compound & space group & case & method & remark & result \\
\hline
4H-SiC & P63mc & B on Si's site next to interstitial H, in its lowest form at each charge & r²SCAN & not checked against measurements & relaxation volume (charge 0) -1.3 Å³; slope of the formation energy with tensile biaxial strain in the (001) plane (charge 0) 177 meV/%; slope of the formation energy with tensile strain under uniaxial stress along [100] (charge 0) 71 meV/% \\
titanium trialuminide (Al$_3$Ti) & #139 & O in an interstitial position (O$_{\mathrm{i}}$), Al3Ti-type structure & RPBE + defect scattering theory & not checked against measurements & residual resistivity in the dilute limit (averaged over directions) 21.2 μΩ cm per at.% \\
CH$_2$CH on O-precovered Mo(110) (8.0 O/nm²) & - & supercell area of 1.12 nm² & RPBE//rev-vdW-DF2 & the same calculation in rev-vdW-DF2 missed its lab check on clean surfaces; the layer rearranges into a higher form than its reference, and a lower one may exist & formation energy (against CH4(g) and H2(g)) 2.59 eV \\
polar orthorhombic (space group No. 29) Hf$_{0.5}$Zr$_{0.5}$O$_2$ co-substituted with Al (6.25% of cation sites) and Ce (3.12% of cation sites) plus compensating O-site vacancies (1.56% of O sites) & - & zero external stress, random alloy modelled by one Zr$_{15}$Hf$_{14}$Al$_2$CeO$_{63}$ SQS & GGA-PBEsol & - & mean static permittivity (at fixed strain) 26.0; static permittivity along the long axis a (at fixed strain) 21.7; static permittivity along b (at fixed strain) 27.9; static permittivity along the polar axis c (at fixed strain) 28.5 \\
Ru(OH)_ads → Ru_ads + OH_ads on ruthenium (10-15) & - & - & rev-vdW-DF2 & this method missed its lab check & activation barrier from the adsorbed reactant 0.54 eV \\
bare α-Al2O3(0001) & - & surface Al atom (bonded to 3 O, and to Cl of the adsorbate; 0.5 Å above the adsorbate-free surface's top heavy atom) beside reacted GeCl4 (split into Cl3Ge (on Al and O) and Cl (on Al)), coverage 0.73 per nm² & PBEsol ΔSCF on r2SCAN+rVV10 geometries & its lab check passed, but had no case like this; other products may be lower & core-level Al 2p3/2 binding-energy shift (relative to the substrate's own line) -0.72 eV \\
non-polar orthorhombic (Pbcn) HfO2 with Ti on 9.38% of the cation sites & - & stress-free, one quasi-random Hf29Ti3O64 cell & GGA-PBEsol & not checked against measurements & energy relative to the polar Pca21 phase 34.1 meV per formula unit \\
amorphous In-Ga-Zn oxide (In:Ga:Zn = 1:3:2) & - & Ga atom (bonded to 4 O; 3.94 Å from the defect) at an O vacancy (charge +2; the missing O was bonded to 1 In, 1 Ga and 1 Zn; nearest metals Zn at 1.7 Å, Ga at 2.0 Å, In at 2.3 Å, Ga at 2.6 Å and Ga at 2.8 Å) & r²SCAN & not checked against measurements; a learned potential made the glass; without the cell's charged background, about 0.2 eV higher per unit of positive charge; with the core hole its sign may differ & initial-state Ga 1s binding-energy shift (relative to its element's mean in the defect-free film) 0.32 eV; initial-state Ga 1s binding-energy shift (relative to the same atom without the defect) 0.41 eV \\
gaseous Rh(C2H4) & - & name: (ethylene)rhodium & ωB97X-D3(BJ) & - & Hirshfeld charge on the Rh atom 0.21 e; Hirshfeld charge on the ethylene ligand -0.21 e; Hirshfeld spin population on the Rh atom 1.00; Hirshfeld spin population on the ethylene ligand -0.01 \\
HCN* → CH* + N* on the Al-terminated θ-CuAl$_2$(001) surface & - & - & r2SCAN+rVV10//rev-vdW-DF2 & the same calculation in rev-vdW-DF2 missed its lab check & energy of the transition state relative to the gas-phase reactant -0.76 eV \\
diamond cubic Si & Fd-3m & Zn on Si's site next to Zn on Si's site, charge -1, spin 1/2, about C2h symmetry, nucleus: Si with 4 Si at 2.36 Å, 3.84 Å from the atom with the most spin, mean of 4 alike & DD-PBE0 on HSE06 geometries & probably depends on the cell's size; the isotropic part lacks core polarization & isotropic ²⁹Si hyperfine coupling a -3.39 MHz; axial ²⁹Si hyperfine coupling b (A∥ = a + 2b) -1.70 MHz \\
reaction AlH(CH$_3$)$_2$* + RhF$_6$* → AlH(CH$_3$)$_2$F* + RhF$_5$* on the Al/Rh-terminated RhAl(110) surface & - & - & harmonic transition-state theory on rev-vdW-DF2 & this method missed its lab check on barriers; a bond is so stretched that an adsorbate may be little more than its pieces; only an estimate, as no saddle converged & log10 of the forward rate constant in s⁻¹ (200 °C, per site at unit coverages) 10.5; log10 of the forward rate constant in s⁻¹ (300 °C, per site at unit coverages) 10.7; log10 of the forward rate constant in s⁻¹ (400 °C, per site at unit coverages) 10.8 \\
2H-tungsten diselenide & - & Ti in an interstitial position (Ti$_{\mathrm{i}}$) & DD-RSH-CAM & a lower state may be missing; a less sure level; a charge may not be stable; this method missed its lab check on levels & zero phonon line (hole capture at charge +1) 1.25 eV; relaxation energy (hole capture at charge +1) 0.06 eV; emission peak if radiative (hole capture at charge +1) 1.19 eV; emission width at 300 K (hole capture at charge +1) 0.13 eV \\
gaseous ReO2Cl3⁻ & - & doublet, anion of: trichlorodioxorhenium & ωB97X-D3(BJ) & - & Hirshfeld spin population on each Cl atom 0.05 \\
ZnTe & F-43m & interstitial Al & G0W0 from r2SCAN + r2SCAN+rVV10 relaxation energies & a lower state may be missing; the guest may have taken a host atom's site; spin-orbit coupling matters here, and is left out; not converged with the cell's size; not checked against measurements & transition level above valence band (+2/+1) 0.73 eV \\
MnF⁺ + O + 2e⁻ channel in electron ionization of gaseous MnOF & - & - & B2GP-PLYP-D3(BJ)//ωB97X-D3(BJ) & not checked against measurements & thermochemical threshold energy at 0 K 11.78 eV \\
alpha-quartz silicon dioxide & #154 & pair made of a B substitutional on Si and a C substitutional on O (B$_{\mathrm{Si}}$–C$_{\mathrm{O}}$), charge 0, spin 1/2, about C1 symmetry, nucleus: O with 2 Si at 1.61 to 1.63 Å, 2.93 Å from the atom with the most spin & HSE & - & isotropic ¹⁷O hyperfine coupling a -10.2 MHz; axial ¹⁷O hyperfine coupling b (A∥ = a + 2b) -1.68 MHz; quadrupole coupling eQVzz/h of ¹⁷O -5.69 MHz; field-gradient asymmetry η 0.11; net spin on the atom (in its Voronoi cell) 0.012 electrons; net s spin on the atom (in its PAW sphere) 0.001 electrons \\
AlN (wurtzite), B content 2.08% of cation sites & - & stress-free, Al$_{47}$BN$_{48}$ SQS supercell, one configuration, monodomain & HSE & the same calculation in r2SCAN+rVV10 missed its lab check & piezoelectric constant d33 5.2 pm/V; piezoelectric constant d31 -2.1 pm/V; piezoelectric constant d15 -2.5 pm/V; piezoelectric constant d33,f of a clamped film (along c) 3.94 pm/V \\
Rh(C$_2$H$_4$)–acac bond cleavage in Rh(C$_2$H$_4$)(acac)*, leaving Rh(C$_2$H$_4$)* and acac*, on Rh(211) & - & acac: acetylacetonate & rev-vdW-DF2 & this method puts whole depositions too far uphill & reaction energy (each species adsorbed separately) -0.33 eV \\
beta-gallia & #12 & H substitutional on O (H$_{\mathrm{O}}$), 3-coordinated O site next to two Ga_tet, net charge +1, free-carrier scattering not included, orientational average & r2SCAN + T-matrix and Boltzmann transport & this method missed its lab check on dopants that give free carriers; the defect's scattering is probably a little low & threshold defect concentration (lowering the lattice thermal conductivity at 300 K by 10%) 1.1e+20 cm⁻³ \\
gaseous SiHF & - & name: fluorosilylene & ωB97X-D3(BJ) & - & Si-H distance 1.534 Å; Si-F distance 1.617 Å; F-Si-H angle 96 degrees \\
hexagonal La2O3 & P-3m1 & Zn migration by the interstitial mechanism, path: the lowest for long-range travel within one plane, charge 0 & r²SCAN & it may have changed its form; not checked against measurements & migration barrier at -2% biaxial strain in the (001) plane 0.700 eV \\
amorphous oxide of In and Ga in the atomic ratio 1:2 & - & O atom (bonded to 2 In and 1 Ga at 1.88 to 2.33 Å), defect-free, melt-quenched sample 2 & LAK on r2SCAN geometries & such values missed their lab check; a learned potential made the glass; the sign means little, as η is near 1 & quadrupole coupling C_Q of ¹⁷O 4.51 MHz \\
aqueous SiH(OH)-SiH2 in the ring SiH(OH)(SiH2)3 & - & before any attack on the bond shown by the dash & B3LYP-D4/C-PCM & - & Si-Si distance (bond to the leaving group) 2.368 Å \\